Simulation summary

Al4AsP3 [Amm2]; r2SCAN+rVV10; cell volume per atom 21.0 Å³/atom
H3O9P3Sc2 [Pnma]; DD-RSH-CAM; calculated VBM–CBM gap 8.90 eV
AsCeCuN [P4/nmm]; DFT-r2SCAN; magnetic moment per atom 0.00 Bohr magnetons per atom
GeSc4Te3 [Cmmm]; r2SCAN+rVV10; crystallographic density Dx 5.45 g/cm³; formation energy ΔEcp relative to the most competing phases 13 meV per atom; crystal binding energy relative to isolated atoms 4.84 eV/atom; N(EF) 0.48 per eV per atom
As2CdCuLa [P3m1]; r2SCAN+rVV10; E_f -0.80 eV/atom
As4Hf3Ni4(110) slab [Immm], spin polarization neglected; DFT-r2SCAN; surface formation energy 0.90 J/m²
C32HgNi7O32 [R3]; DD-r2SCANH with spin-orbit coupling; calculated VBM–CBM gap 6.03 eV
CaGa2Pd [Cmcm]; r2SCAN+rVV10; cell volume per atom 18.6 Å³/atom
Au3S2SbSe2 [C2]; DFT-HSE06; calculated VBM–CBM gap 1.24 eV
Li3In2 [R-3m], (01-12) surface; DFT-r2SCAN (remark: on (01−12), next to In and Li); H2 dissociation barrier relative to the adsorbed molecule at the r2SCAN level 0.76 eV; DFT-r2SCAN reaction barrier for H2 dissociation starting from the free molecule and clean surface 0.681 eV; r2SCAN energy of H2 fragments coadsorbed on neighboring sites -0.26 eV; TS energy for H2 bond scission calculated with the r2SCAN meta-GGA 0.68 eV
Ba2GeS4 [Pnma]; DFT-r2SCAN; crystallographic density Dx 4.10 g/cm³; formation energy ΔEcp relative to the most competing phases 18 meV per atom; crystal binding energy relative to isolated atoms 4.52 eV/atom [experimental value: density 4.185 g/cm³ (orthorhombic, calculated from X-ray cell)]
β-NaO3V [Pnma]; r2SCAN+rVV10; crystallographic density Dx 3.05 g/cm³; formation energy ΔEcp relative to the most competing phases 8 meV per atom; crystal binding energy relative to isolated atoms 5.43 eV/atom [experimental value: density 2.877 g/cm³ (β, metamunirite, synthetic, specific gravity)]
BGe4N7Ti16 [Pm], spin polarization neglected; DFT-r2SCAN; cell volume per atom 12.5 Å³/atom
SrSb2 [P21/m]; r2SCAN+rVV10; E_f -0.82 eV/atom
B2 FeTi(221) slab, spin polarization neglected; DFT-r2SCAN; vacuum work function 3.97 eV
MgO6Ta2 [Pbcn]; DFT-r2SCAN; E_f -3.14 eV/atom
C2NbTa2 [C2/c]; DFT-r2SCAN; crystallographic density Dx 12.27 g/cm³; formation energy ΔEcp relative to the most competing phases 52 meV per atom; crystal binding energy relative to isolated atoms 8.17 eV/atom; N(EF) 0.33 per eV per atom
Nb5Pd2 [Fmmm]; r2SCAN+rVV10; G-modulus 66 GPa; Young's modulus 178 GPa
BiTe2Y3 [Immm]; r2SCAN+rVV10; crystal elongation from the Wulff construction 1.02; Wulff shape flatness 1.01; average surface energy of the equilibrium crystal shape 0.58 J/m²; formation energy of a 5-nanometer particle -1.268 eV/atom; equilibrium morphology sphericity 0.81
Ag5Pd6Sb [Pmmm]; DFT-r2SCAN; crystallographic density Dx 11.05 g/cm³; formation energy ΔEcp relative to the most competing phases 9 meV per atom; crystal binding energy relative to isolated atoms 3.65 eV/atom; N(EF) 0.35 per eV per atom
Cd2HgMgS4 [I-42m]; DFT-HSE06; cell volume per atom 24.8 Å³/atom
PbFCl-type OSZr; DFT-r2SCAN; E_f -2.78 eV/atom
Ba3CaTi4O12 [I4mm]; r2SCAN+rVV10; magnetic moment per atom 0.00 Bohr magnetons per atom
full-Heusler Ga2LiRh; r2SCAN+rVV10; magnetic moment per atom 0.00 Bohr magnetons per atom